When Sr2ZnAl in R3m is calculated with r2SCAN+rVV10, the R at λ = 450 nm is 50 %, the R at λ = 550 nm is 60 %, the R at λ = 633 nm is 66 % and the R at λ = 650 nm is 66 %.
When Sc2Mg3Zr in P4/mmm is calculated with r2SCAN, the R at λ = 450 nm is 59 %, the R at λ = 550 nm is 63 %, the R at λ = 633 nm is 58 % and the R at λ = 650 nm is 58 %.
We ran r2SCAN on Ag2Au3Al2 in C2/m and found that its R at λ = 450 nm is 69 %, its R at λ = 550 nm is 64 %, its R at λ = 633 nm is 62 % and its R at λ = 650 nm is 62 %.
We ran r2SCAN on TmOsB2 in Pnma and found that its R at λ = 450 nm is 46 %, its R at λ = 550 nm is 47 %, its R at λ = 633 nm is 49 % and its R at λ = 650 nm is 49 %.
When Y2MgZn4Ga3 in P-4m2 is calculated with r2SCAN, the R at λ = 450 nm is 53 %, the R at λ = 550 nm is 54 %, the R at λ = 633 nm is 54 % and the R at λ = 650 nm is 55 %.
We ran r2SCAN on ScAl2Ge in P4/mmm and found that its R at λ = 450 nm is 64 %, its R at λ = 550 nm is 67 %, its R at λ = 633 nm is 66 % and its R at λ = 650 nm is 66 %.
We ran r2SCAN+rVV10 on Au2InSnBi in C2/m and found that its R at λ = 450 nm is 69 %, its R at λ = 550 nm is 70 %, its R at λ = 633 nm is 72 % and its R at λ = 650 nm is 72 %.
We ran r2SCAN on InMo3Se3 in P63/m and found that its R at λ = 450 nm is 46 %, its R at λ = 550 nm is 48 %, its R at λ = 633 nm is 44 % and its R at λ = 650 nm is 43 %.
When Ti4GaC2P in P-6m2 is calculated with r2SCAN, the R at λ = 450 nm is 47 %, the R at λ = 550 nm is 48 %, the R at λ = 633 nm is 47 % and the R at λ = 650 nm is 47 %.
We ran r2SCAN on Y2Pt4In3Si in P-4m2 and found that its R at λ = 450 nm is 45 %, its R at λ = 550 nm is 49 %, its R at λ = 633 nm is 58 % and its R at λ = 650 nm is 58 %.
We ran r2SCAN on Zr6TiBi2 in P-62m and found that its R at λ = 450 nm is 48 %, its R at λ = 550 nm is 52 %, its R at λ = 633 nm is 57 % and its R at λ = 650 nm is 58 %.
We ran r2SCAN on TaRhB in Cmcm and found that its R at λ = 450 nm is 51 %, its R at λ = 550 nm is 57 %, its R at λ = 633 nm is 58 % and its R at λ = 650 nm is 58 %.
When Ca2Sc2Bi2S in I4/mmm is calculated with r2SCAN+rVV10, the R at λ = 450 nm is 41 %, the R at λ = 550 nm is 37 %, the R at λ = 633 nm is 35 % and the R at λ = 650 nm is 35 %.
We ran r2SCAN+rVV10 on La6TeSe2S3 in C2/m and found that its R at λ = 450 nm is 16 %, its R at λ = 550 nm is 18 %, its R at λ = 633 nm is 49 % and its R at λ = 650 nm is 55 %.
We ran r2SCAN on Mo3OsBe8 in P3m1 and found that its R at λ = 450 nm is 58 %, its R at λ = 550 nm is 55 %, its R at λ = 633 nm is 59 % and its R at λ = 650 nm is 59 %.
We ran r2SCAN on PdCu2Zn2 in Immm and found that its R at λ = 450 nm is 51 %, its R at λ = 550 nm is 62 %, its R at λ = 633 nm is 74 % and its R at λ = 650 nm is 75 %.
When Ca2MgNiGa6 in P-3m1 is calculated with r2SCAN, the R at λ = 450 nm is 54 %, the R at λ = 550 nm is 52 %, the R at λ = 633 nm is 53 % and the R at λ = 650 nm is 55 %.
When Ti8CN4 in P-4m2 is calculated with r2SCAN, the R at λ = 450 nm is 50 %, the R at λ = 550 nm is 51 %, the R at λ = 633 nm is 55 % and the R at λ = 650 nm is 56 %.
We ran r2SCAN on ZrNb4Mn5 in P4/mmm and found that its R at λ = 450 nm is 58 %, its R at λ = 550 nm is 57 %, its R at λ = 633 nm is 59 % and its R at λ = 650 nm is 59 %.
When Mg8Ir2In in C2/m is calculated with r2SCAN, the R at λ = 450 nm is 66 %, the R at λ = 550 nm is 65 %, the R at λ = 633 nm is 69 % and the R at λ = 650 nm is 69 %.
We ran r2SCAN on La3CO2 in P-3m1 and found that its R at λ = 450 nm is 17 %, its R at λ = 550 nm is 20 %, its R at λ = 633 nm is 20 % and its R at λ = 650 nm is 19 %.
We ran r2SCAN on MgGaSn in I4mm and found that its R at λ = 450 nm is 86 %, its R at λ = 550 nm is 87 %, its R at λ = 633 nm is 86 % and its R at λ = 650 nm is 86 %.
When Zr2NiAu3Al2 in P3m1 is calculated with r2SCAN, the R at λ = 450 nm is 51 %, the R at λ = 550 nm is 49 %, the R at λ = 633 nm is 46 % and the R at λ = 650 nm is 46 %.
When Bi3Ni18AsS16 in I4/mmm is calculated with r2SCAN, the R at λ = 450 nm is 45 %, the R at λ = 550 nm is 55 %, the R at λ = 633 nm is 57 % and the R at λ = 650 nm is 56 %.
We ran r2SCAN on YPd5S in P4/mmm and found that its R at λ = 450 nm is 44 %, its R at λ = 550 nm is 49 %, its R at λ = 633 nm is 53 % and its R at λ = 650 nm is 53 %.
When LaPtCuIn2 in P4/nmm is calculated with r2SCAN, the R at λ = 450 nm is 37 %, the R at λ = 550 nm is 57 %, the R at λ = 633 nm is 58 % and the R at λ = 650 nm is 59 %.
When cubic perovskite SrNbO3 in Pm-3m is calculated with r2SCAN, the R at λ = 450 nm is 6 %, the R at λ = 550 nm is 23 %, the R at λ = 633 nm is 83 % and the R at λ = 650 nm is 85 %.
When Hf2ZnGe in P21/m is calculated with r2SCAN, the R at λ = 450 nm is 40 %, the R at λ = 550 nm is 44 %, the R at λ = 633 nm is 43 % and the R at λ = 650 nm is 43 %.
When YPd2B2C in I4/mmm is calculated with r2SCAN, the R at λ = 450 nm is 37 %, the R at λ = 550 nm is 36 %, the R at λ = 633 nm is 39 % and the R at λ = 650 nm is 40 %.
When Pd2IrSe6 in C2/m is calculated with r2SCAN+rVV10, the R at λ = 450 nm is 56 %, the R at λ = 550 nm is 57 %, the R at λ = 633 nm is 60 % and the R at λ = 650 nm is 59 %.
We ran r2SCAN on Ni4Cu9Al11 in Cmmm and found that its R at λ = 450 nm is 66 %, its R at λ = 550 nm is 64 %, its R at λ = 633 nm is 65 % and its R at λ = 650 nm is 64 %.
We ran r2SCAN on Au3Zn2 in Fdd2 and found that its R at λ = 450 nm is 69 %, its R at λ = 550 nm is 70 %, its R at λ = 633 nm is 68 % and its R at λ = 650 nm is 69 %.